With DFT (r2SCAN), we obtain for neutral antisite aluminum on the ruthenium sublattice in Hf2RuAl3 (R-3m, rhombohedral) (24-atom cell, from the pure elements) a formation enthalpy of 0.68 eV. Calculations on a silicon-for-aluminum substitution (site 2 of 2) in NbPt12Al3 (P4/mmm, tetragonal) (1 in 6) with DFT (PBEsol) yield a substitution energy of 1.27 eV. With r2SCAN+SOC, we obtain for a phosphorus-for-germanium substitution (next to 2 Ge and 2 Si) in Sn2SiGe3 (Pmm2, orthorhombic) (1 in 12) a DOS within ~0.4 eV of E_F of 0.177 states/eV per atom. Calculations on the NaBaHgBi(110) surface (F-43m, cubic) (8.5 Å film) with hybrid DFT (HSE06) yield a theoretical minimum direct band gap of 0.694 eV. With DFT (LDA), we obtain for a bismuth-for-lead substitution (7-fold site) in Pb3Zr2TiO9 (Cm, monoclinic) (1 in 9) (remark: doubtful: the moment doesn't fit the electron count, so bands are partly filled on this k-mesh) a total spin magnetic moment of the cell of 0.667 μB and a largest on-site spin moment of 0.367 μB. With MS0, we obtain for the (110) surface of SnS2 (I-42d) (10.1 Å film) an ionisation energy of 6.83 eV. Experiment gives SnS2 (P-3m1) an ionisation energy of 6.44 eV (single crystal, 300 K, slight surface contamination, possible band bending, XPS). With r2SCAN+rVV10, we obtain for Pd6AgBi (P4/mmm, tetragonal) a DOS within ~0.4 eV of E_F of 0.702 states/eV per atom. Calculations on the Pd6SiSb2(10-10) surface (P-62m, hexagonal) (6.0 Å film) with hybrid DFT (HSE06) yield a DOS within ~0.2 eV of E_F of 0.426 states/eV per atom. Calculations on CoCuSn2 (P-3m1) with DFT (PBEsol) yield a min. optical phonon freq. at Γ (imag. as negative) of 136.4 cm⁻¹. Calculations on an antimony-for-silicon substitution in ilmenite-type ZnSiO3 (R-3, rhombohedral) (1 in 8) with hybrid DFT (HSE06) yield a substitution energy of 6.98 eV. Calculations on Ga5AlP2Sb4 (P1) with DFT (r2SCAN) yield an a of 5.904 Å, a cell length b of 5.921 Å and a cell parameter along the c axis of 9.303 Å. With HSE03, we obtain for the Pd4Au2Cu5(100) surface (C2/m, monoclinic) (12.8 Å film) (remark: doubtful: it includes the strain energy of another functional's geometry) a surface energy of 1.46 J/m2. With AM05, we obtain for rock-salt KCl (Fm-3m) a bulk modulus B of 16 GPa. In experiments on it, the bulk modulus is 18.4 GPa. With HISS, we obtain for the Sc6PAs5(010) surface (C2/m, monoclinic) (17.1 Å film) a work function of 4.43 eV. With r2SCAN+rVV10, we obtain for a lithium-for-palladium substitution (4-fold site) in Pd2Si (P31m, trigonal) (1 in 18) a DOS within ~0.4 eV of E_F of 0.181 states/eV per atom. Calculations on Ti2ZrMoSe3S5 (Cm, monoclinic) with rVV10 yield a DOS within ~0.4 eV of E_F of 0.443 states/eV per atom, a spin polarization near the Fermi level of 28.90 %, a largest on-site spin moment of 1.112 μB and a ΔH_mix relative to Ti2ZrMoSe8 (C2/m) and Ti2ZrMoS8 (C2/m) of -0.122 meV atom⁻¹. Calculations on Hf2Zr2C3 (P-1, triclinic) with DFT (r2SCAN) yield a DOS within ~0.2 eV of E_F of 0.320 states/eV per atom. With r2SCAN+SOC, we obtain for Pb substituting for In in TiAuIn2 (P4/mmm) (1 in 16) (remark: doubtful: it includes the strain energy of another functional's geometry) a substitution energy of 0.79 eV. With LAK, we obtain for Zr5ZnPb3 (P6_3/mcm, hexagonal) a DOS within ~0.4 eV of E_F of 0.638 states/eV per atom. With OFR2, we obtain for a neutral platinum monovacancy (next to 4 Pt, 4 Ta and 4 Zn) in TaPt4Zn3 (P4/mmm, tetragonal) (32-atom cell, from the pure elements) (remark: doubtful: it includes the strain energy of another functional's geometry) a formation enthalpy of 2.58 eV. With vdW-DF-cx, we obtain for Zr substituting for Sc in ScSCl (Pmmn) (1 in 8) a theoretical widest band gap in the vicinity of the Fermi level of 1.718 eV and a theoretical gap between the highest occupied and lowest unoccupied levels of 0.000 eV. With DFT (r2SCAN), we obtain for the Pt2Ni3Al5(101) surface (P4/mmm, tetragonal) (5.8 Å film) a work function of 4.19 eV. With DFT (PBEsol), we obtain for neutral antisite phosphorus on the chromium sublattice in CrPO5 (Cc, monoclinic) (28-atom cell) a total spin magnetic moment of the cell of 3 μB and a largest on-site spin moment of 0.805 μB. With r2SCAN+rVV10, we obtain for a cobalt-for-platinum substitution in L12 Fe3Pt (1 in 8) a DOS within ~0.4 eV of E_F of 0.856 states/eV per atom, a spin polarization near the Fermi level of -74.27 %, a total spin magnetic moment of the cell of 75.34 μB and a largest on-site spin moment of 3.076 μB.